Co3PdNi4 (R3m), Au substituting for Ni (site 3 of 4), 25% Au by DFT (r2SCAN) -> average DOS within approximately ±0.4 eV of the Fermi level 1.012 states/eV per atom, spin polarization ratio near the Fermi energy -71.59 %, net spin magnetisation per cell 8.147 μB, largest atomic spin magnetic moment 2.087 μB
Ti3Cu2O (P4132), neutral Cu vacancy, 24-atom cell by vdW-DF3-opt1 -> average DOS within approximately ±0.4 eV of the Fermi level 0.975 states/eV per atom
Hf$_3$Sb (P1), arsenic substituting for antimony, sublattice concentration 1/8 by optB88-vdW -> average DOS within approximately ±0.4 eV of the Fermi level 0.653 states/eV per atom
Pt3Ni4Ge4 (P3m1) by DFT (r2SCAN) -> average DOS within approximately ±0.4 eV of the Fermi level 0.440 states/eV per atom